DFT results

r²SCAN run on Ti4TaC5 [I4/m, No. 87] finished: shortest Ti–C distance = 2.16 Å, shortest Ta–C distance = 2.18 Å
r²SCAN run on beta-PrZnPO [R-3m, No. 166], at T = 600 K finished: cubic anharmonic force as a percentage of the harmonic force at classical thermal displacements = 26, 100 × τ_4ph⁻¹/τ_total⁻¹ for heat-carrying modes = 12, Wigner coherence term as a percentage of total κ_L = 5
r²SCAN run on dolomite-type SrSn(BO3)2 finished: 298 K rms displacement ⟨u_c²⟩^(1/2) of oxygen atoms = 0.106 Å, rms displacement of O perpendicular to c at 298 K = 0.083 Å
r²SCAN run on SrSc2O4 [Pnma], at 300 K finished: phonon frequency below which 50% of the heat is carried for a grain size of 100 nm = 115 cm^-1, phonon frequency below which 90% of the heat is carried for a grain size of 100 nm = 286 cm^-1